Calculated properties

compound	space group	case	theory	remark	result
SrGe4O9	P321	(10-11) surface	r²SCAN	may be polar	specific surface energy 1.2 J/m2
Pb8Bi9Te9	Imm2, #44	-	r2SCAN+rVV10	-	net magnetization 0.0 μB per atom
(1 -1 0)-oriented KHg4InGa4Se6S6 surface	P1, #1	-	r²SCAN	-	specific surface energy 0.3 J/m2
Mg27Te23S4	F-43m, #216	-	r2SCAN+rVV10	-	volume per atom 32 Å3/atom
Pt2Ag2Hg	I4/mmm, #139	spin-restricted	r²SCAN	-	bulk modulus B0 151 GPa
AgCu9Be5Si5Te20	I-4	(121) surface	r2SCAN+rVV10	-	specific surface energy 0.6 J/m2
V2Ga2C	P-3m1, #164	-	r²SCAN	-	volume per atom 13 Å3/atom
(1 0 -1)-oriented Ge7Si9 surface	P1, #1	-	r²SCAN	may be polar	specific surface energy 1.4 J/m2
AlTa4Te4	Pbam, #55	-	r2SCAN+rVV10	-	formation enthalpy -0.4 eV/atom
RbCdBO3	P213, #198	interstitial hydrogen atom	the study of a defect in DD-RSH-CAM (with r2SCAN+rVV10's lattice and size correction)	-	E_f(H_i⁺) at the VBM (DD-RSH-CAM, relative to H2 gas) -2.64 eV
Th3Te	Pbcm	-	GGA-PBEsol	-	volume per atom 31 Å3/atom
(10-17)-oriented CaHf3O7 surface	R-3m, #166	-	r²SCAN	-	specific surface energy 0.9 J/m2
(1 0 0)-oriented HgF2·H2O surface	P21/c, #14	-	r2SCAN+rVV10	-	VBM depth below vacuum (semi-local functional) 8.23 eV; electron affinity (semilocal DFT) 6.51 eV
CsRuIr2O6	Cmcm, #63	-	r²SCAN	the magnetic order is undecided	maximum local magnetic moment 1.01 Bohr magnetons; μ0M 0.10 T; Fermi-level spin polarization magnitude 13 %; ferromagnetic stabilization energy relative to the lowest competing magnetic order 0.0 meV per magnetic atom
CsCdAs	P63/mmc	-	r2SCAN+rVV10	-	shear modulus 19 GPa; Young's modulus 47 GPa
Sr8Pd	Fm-3m, #225	-	GGA-PBEsol	-	bulk modulus B0 14 GPa
AgInSiSe4	I-4, #82	-	r²SCAN	-	bulk modulus B0 32 GPa
Li2HgSn2F12	R-3, #148	magnesium dopant on a lithium site	a hydrogen-like model (on r2SCAN+rVV10's band mass)	a hydrogen-like estimate	HSE06 dopant donor ionization energy EC − ED 0.15 eV; ionisation energy of the defect's deepest level with respect to the nearer band edge (HSE06) 0.15 eV
BaZn(PO4)F	P21/c, #14	-	r²SCAN	-	r2SCAN electronic dielectric constant 2.66
W3C15As2O15	P-1, #2	-	r2SCAN+rVV10	-	formation enthalpy -0.6 eV/atom
Ta7O17	Pmmm, #47	-	r2SCAN+rVV10	-	volume per atom 18 Å3/atom
IrTl	P4/mmm	-	r2SCAN+rVV10	-	formation enthalpy 0.6 eV/atom
CdHfTa2O8	C2/c, #15	-	HSE	-	volume per atom 12 Å3/atom
Dy15Mg2I15Cl32	P1, #1	-	optB86b-vdW	-	volume per atom 33 Å3/atom